Calculated properties

## Sc2S3 (space group C2/m)
HSE06 results
calculated band-gap energy: 2.07 eV
observed: Sc2S3 (Fddd): band gap = 2.78 eV

## Sr2AlNbO6 (space group I4/m), -2.4% uniaxial strain along [110]
r2SCAN results
remark: doubtful; without LO-TO splitting
highest phonon wavenumber at q = 0 (without LO–TO splitting): 871 cm-1

## orthorhombic InS
PBEsol+D3(BJ) results
remark: doubtful: it includes the strain energy of another functional's geometry
formation energy from the elements: -0.66 eV atom⁻¹
observed: formation enthalpy = -33.6 kcal/mol (298 K, combustion calorimetry)

## O$_6$PbSW (space group P3)
PBEsol results
average volume per atom: 14.6 Å³/atom